- TmCuSn in P63mc: GGA-PBE heat of formation -0.58 eV atom⁻¹
- Mg5(OH)10·18H2O in #1: r2SCAN+rVV10 heat of formation -1.31 eV atom⁻¹
- BaZn(CO3)2 in #176: r²SCAN heat of formation -1.99 eV atom⁻¹
- Li2TiVO4 in P-1: r²SCAN heat of formation -2.75 eV atom⁻¹
- LuHfTaO6 in #44: r²SCAN heat of formation -3.46 eV atom⁻¹
- DyI3 in #162: rev-vdW-DF2 heat of formation -1.41 eV atom⁻¹ [measured: DyI3 (β): formation enthalpy = -144.5 kcal/mol (298 K)]
- AuInCl4 in #14: r²SCAN heat of formation -0.96 eV atom⁻¹
- Fe2B3O7(OH) in Fmm2: r2SCAN+U heat of formation -2.10 eV atom⁻¹
- Rb3BiBr6 in #14: GGA-PBE heat of formation -1.40 eV atom⁻¹
- Ra2GdWO6 in I4/mmm: r2SCAN+U heat of formation -3.05 eV atom⁻¹
- Fe2WBr12 in #162: r2SCAN+rVV10 heat of formation -0.61 eV atom⁻¹
- Bi2CoCrO6 in #146: r²SCAN heat of formation -1.53 eV atom⁻¹
- LaNi2 in #191: GGA-PBE heat of formation -0.32 eV atom⁻¹ [measured: LaNi2 (phase not stated): formation enthalpy = -59.9 kJ/mol]
- NaFeO3 in Fd-3m: r2SCAN+U heat of formation -1.25 eV atom⁻¹
- monoclinic HfO2: r2SCAN+rVV10 heat of formation -3.86 eV atom⁻¹ [measured: formation enthalpy = -1113 kJ/mol (monoclinic, 298 K)]
- Zr3Ni4Ge4 in Immm: r²SCAN heat of formation -0.76 eV atom⁻¹
- SrNi5As3 in #63: GGA-PBE heat of formation -0.52 eV atom⁻¹
- CaBiO2Cl in #63: HSE06+D3 heat of formation -2.14 eV atom⁻¹
- CuMnS2 in I-42d: r²SCAN heat of formation -0.69 eV atom⁻¹
- Co2FeO3F in C2/m: r2SCAN+U+rVV10 heat of formation -1.59 eV atom⁻¹
- Sc3Fe2Si3 in #63: r²SCAN heat of formation -0.68 eV atom⁻¹
- Na2CuHgF7 in #74: r²SCAN heat of formation -2.18 eV atom⁻¹
- KBaRuO4 in #129: r²SCAN heat of formation -1.90 eV atom⁻¹
- Cs2NaI in #166: GGA-PBE heat of formation -0.71 eV atom⁻¹